Simulation summary

the (10-10) trigonal WMoC surface (space group P-3m1, trigonal) (7.9 Å thick) was studied in v2-sregTM, where its work function Φ equals 3.9 eV. The (100) surface of Zn2In3 (space group P4/mbm) (14.4 Å film) was studied in r2SCAN+SOC, where its work function Φ equals 4.2 eV. the (101) tetragonal NbRh surface (space group P4/mmm, tetragonal) (6.8 Å thick) was studied in LDA, where its work function Φ equals 4.9 eV. Within WC, the (001) tetragonal MgYSc surface (space group P4/nmm, tetragonal) (13.8 Å thick) is found to have a work function Φ of 2.1 eV. As_{S} (next to 1 Hf and 2 Zr) in a sheet of HfZrTaS6 (1 of 18 replaced) was studied in r2SCAN, where its work function Φ equals 5.3 eV. the (001) orthorhombic HfPtGe surface (space group Pnma, orthorhombic) (7.6 Å thick) was studied in r2SCAN+rVV10 (remark: doubtful), where its work function Φ equals 3.8 eV. The (001) surface of Fe6Co (space group I4/mmm) (9.8 Å film) was studied in BEEF-vdW, where its work function Φ equals 4.1 eV. Within MS0, a 2D sheet of monoclinic TaMoS3Te (space group P2/m, monoclinic) (layer count 1) (remark: doubtful) is found to have a work function Φ of 5.0 eV.